Computed values

| Compound | Symmetry | Case | Functional | Result |
|---|---|---|---|---|
| monoclinic intermetallic MnAu6Ag2 | No. 12 | (100) in-plane biaxial strain of -2.4% | r2SCAN | volume 17.0 Å^3/atom |
| rhombohedral NiTiO3 (nickel titanium oxide) | No. 155 | ordering with R32 symmetry, 75% of pairs unlike | PBEsol+DMFT | max. long-lived d moment (PM state) 1.851 μ_B; highest instantaneous on-site magnetic moment of the d electrons 1.894 μ_B |
| Sc4ZrCd5 | P4/mmm | - | WC | average DOS within approximately ±0.2 eV of the Fermi level 1.069 states/eV per atom |
| hexagonal Sc2NbB6 (scandium niobium boride) | No. 191 | sheared by +3.6% between the [11-20] and [1-100] axes | SCAN+rVV10 | average DOS within approximately ±0.2 eV of the Fermi level 0.176 states/eV per atom; strain energy 10.23 meV per atom; shearing stress 9.606 GPa |